Computed values

HISS predicts that the (100) surface of Fe2Ge (I4/mmm) (7.6 Å film) has a D(E) averaged from about 0.2 eV below to about 0.2 eV above E_F of 0.216 states/eV per atom, a spin polarization P close to the Fermi level of -10.35 % and a maximum local spin moment of 3.136 Bohr magnetons.
hybrid DFT (HSE06) predicts that a (112̄0) slab of Mg2 Pd3 Sb1 (≈9-Å-thick layer, indices in the ordered crystal's lattice basis) has a D(E) averaged from about 0.2 eV below to about 0.2 eV above E_F of 0.281 states/eV per atom.
DFT (r2SCAN) predicts that the (110) surface of Ti4TaFe5 (P4/mmm) (6.2 Å film) (remark: doubtful) has a D(E) averaged from about 0.2 eV below to about 0.2 eV above E_F of 0.834 states/eV per atom, a spin polarization P close to the Fermi level of -25.50 % and a maximum local spin moment of 2.436 Bohr magnetons.
hybrid DFT (HSE06) predicts that a (001)-oriented surface of Ag1 Ba2 O4 (I4/mmm) (19.3 Å slab) has a D(E) averaged from about 0.2 eV below to about 0.2 eV above E_F of 0.066 states/eV per atom.